Simulation summary

* cubic Cd4Te3S [No. 221]: DFT-PBE (remark: doubtful: it includes the strain energy of another functional's geometry) ΔH_mix relative to CdTe (Fm-3m) and CdS (Fm-3m) 59.47 meV atom⁻¹